Simulation summary

compound & space group & case & theory & outer atoms move out from slab middle (O) [Å] \\
\hline
Ta2NiMg2O8(001) surface & C2/c, #15 & terminated by a half-occupied layer of O over O, a half-occupied layer of O and O & r²SCAN+U & -0.61 \\